Computed values

## NZn3Zr3 (Fd-3m)
r2SCAN+rVV10 results
volume: 16 Å³/atom

## Mg5Te3Se2 (I-4m2)
r²SCAN results
volume: 31 Å³/atom

## AsFe15Ti16 (Fm-3m)
r²SCAN results
volume: 14 Å³/atom

## AgHf2 (I4/mmm)
r²SCAN results
volume: 20 Å³/atom

## H2ILiSe (Pmma)
optB86b-vdW results
volume: 21 Å³/atom

## Cs7RaHg4Ge4Te16 (F222)
HSEsol results
volume: 36 Å³/atom

## Li2Ba5Sr4 (Pbam)
r2SCAN+rVV10 results
volume: 55 Å³/atom

## BrCdI (R3m)
r2SCAN+rVV10 results
volume: 32 Å³/atom